We ran r2SCAN on cubic ZrCu2Ga in Fm-3m and found that its formation energy per atom is -0.3 eV per atom.
When Ca2Nb2SnGe in Cmcm is calculated with LDA (remark: doubtful: it includes the strain energy of another functional's geometry), the formation energy per atom is -0.4 eV per atom.